First-principles data

Compound & Space group & Case & Functional & Remark & Result \\
\hline
BaGeN$_2$ & P4/nmm, tetragonal & - & HSE06 & - & density of states within about 0.2 eV of the Fermi level 0.130 states/eV per atom; elastic constant C11 157.5 GPa; elastic constant C12 173.0 GPa; elastic constant C13 60.02 GPa; elastic constant C33 150.7 GPa; elastic constant C44 36.41 GPa \\
AuGaI4 & I-4 & - & LDA & doubtful: it includes the strain energy of another functional's geometry & formation energy -0.6 eV per atom \\
MgCdSnS3 & P3m1 & -0.5% biaxial strain in the (11-20) plane & PET-OMat-S (machine-learned potential) & without LO-TO splitting & highest zone-center phonon frequency 279 cm⁻¹ \\
Be2Br3I & P1 & - & HSE06+D3 & - & lattice constant a 5.647 Å; lattice constant b 5.904 Å; lattice constant c 6.863 Å; density 3.428 g/cm³; mean distance to the nearest neighbour 2.220 Å; mean distance from I to its 2 nearest neighbours 2.408 Å \\
scandium selenide ScSe & P$\bar{6}$m2, hexagonal & - & r2SCAN & - & density of states within about 0.2 eV of the Fermi level 1.381 states/eV per atom; mean Fermi velocity 2.289 10⁵ m/s; Drude plasma energy (mean over directions) 3.692 eV; Drude plasma energy (in the basal plane) 3.834 eV; Drude plasma energy (along c) 3.391 eV; resistivity times mean free path, ρλ (mean over directions) 10.54 10⁻¹⁶ Ω m² \\
V2MoRh & Fm-3m & - & PBEsol & - & theoretical band gap 0.0 eV \\
Ti$_3$Rh$_2$Pt intermetallic & P4/mmm, tetragonal & - & PBEsol & - & elastic constant C33 299.5 GPa; elastic constant C44 67.66 GPa; Drude plasma energy (mean over directions) 5.023 eV; Drude plasma energy (in the basal plane) 4.877 eV; Drude plasma energy (along c) 5.304 eV; resistivity times mean free path, ρλ (mean over directions) 7.280 10⁻¹⁶ Ω m² \\
AlIn$_3$N$_2$SbP & Cm, monoclinic & - & PBEsol & without LO-TO splitting & highest zone-center phonon frequency 648 cm⁻¹ \\
PdAu$_7$ intermetallic & Fm$\bar{3}$m, cubic & - & HISS & without LO-TO splitting & highest zone-center phonon frequency 159 cm⁻¹ \\
InGaNAs & Pmn2$_1$, orthorhombic & -2% biaxial strain in the (001) plane & r2SCAN & - & lattice constant a 3.703 Å; lattice constant b 7.323 Å; lattice constant c 5.427 Å; density 6.172 g/cm³; mean distance to the nearest neighbour 2.113 Å; shortest distance from Ga to its first shell of neighbours 1.932 Å \\
Ca$_2$Ag$_3$ intermetallic & Immm, orthorhombic & - & PBEsol & without LO-TO splitting & highest zone-center phonon frequency 198 cm⁻¹ \\
HfNb3PtIn & P1 & - & PET-MAD-S 1.6 (machine-learned potential) & - & lowest optical phonon at the zone centre (negative if imaginary) 51.58 cm⁻¹ \\